| Crystal | Case | Functional | Remark | Quadrupole coupling C_Q of ¹⁷O [MHz] | Field-gradient asymmetry η |
|---|---|---|---|---|---|
| a-In–Ga–Zn–O with cation ratio In:Ga:Zn = 3:1:1 | O atom (bonded to 4 In; 3.23 Å from the defect) at an O vacancy with one H 2.9 Å away (charge -1; as H on metal; the missing O was bonded to 2 In, 1 Ga and 1 Zn; the metals nearest to the vacant site are In at 1.4 Å, Ga at 1.7 Å, In at 2.5 Å, Zn at 2.5 Å and In at 3.6 Å) | DFT-r2SCAN | such values missed their lab check; a learned potential made the glass; metals trap two of the electrons, and in HSE06 such forms are almost never as stable as charge +1 | 4.96 | 0.33 |